Crystal	Symmetry	System	Theory	Remark	Result
HfTeSe4	P2/m	-	r2SCAN+D3(BJ)	-	formation energy -0.8 eV per atom
trigonal As2 Fe1 Zr6	P31m, #157	Ge$_{\mathrm{As}}$, 1 out of 6	r²SCAN	-	a 7.519 angstrom; c 3.564 angstrom; average distance from the impurity site to the 9 nearest atoms 2.891 angstrom; volumetric strain based on volume per atom 0.202 %
tetragonal Ag3 Cu2 Y6 Zn1	I4mm, #107	-	r²SCAN	-	electronic density of states near the Fermi level (within about 0.4 eV) 0.692 states/eV per atom
monoclinic Ba2 Pt1 Zn2	C2/m, #12	-	LDA	-	electronic density of states near the Fermi level (within about 0.4 eV) 0.609 states/eV per atom
La2Zn2SiGe	C2221	-	r²SCAN	-	formation energy -0.7 eV per atom
(110) cubic Nb1 Ru1 Ta2 surface	Fm-3m, #225	11.3 Å slab	HISS+SOC	-	workfunction 4.7 eV
Ca3Mn2O7	Cmc21	Cl substituting for O (site 3 of 4), 1 in 28	LDA	not the ground state; doubtful: it includes the strain energy of another functional's geometry	energy of substitution 3.3 eV
tetragonal Fe1 Ir1 Rh1 V1	I-4m2, #119	-	r²SCAN	doubtful	electronic density of states near the Fermi level (within about 0.4 eV) 0.753 states/eV per atom; maximum spin magnetic moment on a single atom 3.152 μB